Calculated properties

Crystal & Space group & Method & Remark & Enthalpy of formation [eV/atom] \\
\hline
V$_{2}$IrRh$_{5}$ & I4/mmm & r2SCAN & - & -0.44 \\
K2BaMgP2 & P-4m2 & HSE06 & - & -0.57 \\
Mg$_{3}$Y$_{3}$PdSi$_{2}$ & P$\bar{6}$2m & SCAN & doubtful: it includes the strain energy of another functional's geometry & -0.78 \\
ZrCoGe & P4/nmm & HSE06 & - & -0.58 \\